When the (100) surface of MgCd4SSe4 (Imm2) (4.3 Å film) is calculated with PBEsol, the mean nearest-neighbour distance is 2.513 Å, the separation of the film's two opposite outermost atomic planes is 3.034 Å and the shortest nearest-neighbor distance is 2.368 Å.